Simulation summary

Cr4Al5 (I4/mmm)
functional: PET-OMat-S (machine-learned potential)
volume: 14.1 Å^3/atom

La4Fe2AlGaC2 (I4/mmm)
functional: DFT (r2SCAN)
magnetic moment: 0.27 Bohr magnetons per atom

Rb2MgMnF6 (P4/mmm), Zn substituting for Mg (Zn_Mg), 1/4 substitution
functional: DFT (r2SCAN)
remark: not the ground state
net spin magnetization integrated over the cell: 20 μ_B
maximum site-projected spin moment: 4.405 μ_B

WSnS3Se (Imm2), (110) surface, 15.3 Å film
functional: mBEEF
remark: doubtful: it includes the strain energy of another functional's geometry
surface energy σ: 0.19 J m-2

Zr5ZnSb3 (P6_3/mcm), neutral antisite Zr on the Zn sublattice (Zr_Zn), 36-atom supercell, elemental reference states
functional: DFT (r2SCAN)
E_form: 2.90 eV

RuRh4Al5 (P4/mmm)
functional: PET-MAD-S 1.6 (machine-learned potential)
volume: 13.3 Å^3/atom

MnVFe16Pd6 (Fmmm)
functional: DFT (r2SCAN)
remark: doubtful
magnetic moment: 2.01 Bohr magnetons per atom

Ti2Ge (I4/mcm), Al substituting for Ge (Al_Ge), 1/8 substitution
functional: hybrid DFT (HSE06)
density of states within about 0.4 eV of the Fermi energy: 0.409 states/eV per atom

Sb2S3 (P-1), 2D sheet, 1-layer
functional: rVV10
ionisation energy: 5.54 eV

CoCu3In6 (P3m1), (11-20) surface, 4.5 Å film
functional: MACE-MPA-0 (machine-learned potential)
surface energy σ: 0.59 J m-2

LuCoO3 perovskite (Pnma), (100) surface, 5.4 Å film
functional: DFT (r2SCAN)
calculated smallest valence-to-conduction band gap at the same k-point: 0.915 eV

CaNi3Sb2 (C2/m)
functional: PET-OMat-S (machine-learned potential)
remark: without LO-TO splitting
highest optical phonon frequency at Γ: 278 1/cm

Co4Pt3Ni(010) surface (Immm), film 5.6 angstroms in thickness
functional: HISS
calculated band gap: 0.00 eV

FeTeO3F(001) surface (P2_1/c), film 6.2 angstroms in thickness
functional: DFT-PBEsol
remark: not the ground state
maximum site-projected spin moment: 3.644 μ_B

PbCdSnTe3 (P1), neutral Cd vacancy (site 1 of 2), 36-atom cell, from the pure elements
functional: DFT (r2SCAN)
remark: doubtful: it includes the strain energy of another functional's geometry
E_form: 0.90 eV

Cr4AgZnS8 (F-43m), vanadium substituting for Cr, 12.5% V doping
functional: hybrid DFT (HSE06)
net spin magnetization integrated over the cell: 21.5 μ_B
maximum site-projected spin moment: 2.921 μ_B